{"compound": "WMoO6", "space_group": "P4mm", "method": "GGA-PBE", "remark": "doubtful: it includes the strain energy of another functional's geometry", "formation energy [eV atom⁻¹]": -2.03}